DFT results

HSE06 ΔSCF on r2SCAN+rVV10 geometries predicts that a Cl atom (in Cl3HHfInO2; bonded to Hf; accepting 2 H bonds from O) of the adsorbed product of the step In-O-H* + HfCl4 → In-O-HfCl3* + HCl (earlier: InMe3 binds at O-H and loses Me as CH4, then H2O replaces the grafted group's Me with OH, releasing CH4 (twice)) on (101) face of alpha-cristobalite SiO$_{2}$ carrying 4.9 hydroxyls per square nanometre as single silanols (adsorbed at an areal density of 0.61/nm²) (remark: its lab check passed, but had no case like this; the product may have lower forms) has a BE(Cl 2p3/2) relative to E$_{vac}$ of the surface prior to adsorption (single-line experimental calibration) of 204.95 eV.